r2SCAN run on ZnBaO2 in #152 finished: electron effective mass for density of states calculations = 0.40 m0, conduction band effective density of states Nc at 300 K = 6.3e+18 cm⁻³, CB1–CB2 separation = 1.45 eV, mh* = 4.0 m0, density-of-states mass md* for holes = 4.7 m0, effective valence band density of states (300 K) = 2.6e+20 cm⁻³
r2SCAN run on Zn4Ag5Ba2 in #12 finished: D(EF) = 0.39 per eV per atom
r2SCAN+rVV10 run on Au2LaBaSb2 in #194 finished: electric field gradient Vzz at Ba = 0.22 ×10²¹ V/m², Ba-site field-gradient asymmetry parameter = 0.00, absolute value of the nuclear quadrupole coupling constant of barium = 1.27 MHz, highest Ba NQR frequency = 0.636 MHz, electric field gradient Vzz at La = 4.80 ×10²¹ V/m², La-site field-gradient asymmetry parameter = 0.00
r2SCAN run on Rh4TiSr2As3 in #115 finished: real part ε1 of the complex permittivity for 633 nm light = 4.8, optical dielectric constant (imaginary part, 633 nm) = 16